PBEsol ΔSCF on r2SCAN+rVV10 geometries gives a surface Al atom (bonded to 6 O; 0.9 Å below the surface's top heavy atom; one of 7 alike) of hydroxylated α-Al2O3(0001) surface with 15.3 bridging OH groups per nm² (remark: its calibration, in a metal, may not carry over) a core-level Al 2p3/2 binding energy (from the vacuum level, calibrated to one measured line) of 77.24 eV.